Within r²SCAN on HSE06 geometries, the Zr(Al) defect in aluminum nitride AlN (charge 0, spin 1/2, about Cs symmetry, nucleus: Al with 4 N at 1.85 to 1.90 Å, 3.25 Å from the atom with the most spin, mean of 2 alike) (remark: the isotropic part lacks core polarization) is found to have an isotropic hyperfine parameter a for ²⁷Al of 6.43 MHz and a b(²⁷Al) = (A∥ − A_iso)/2 of 0.78 MHz.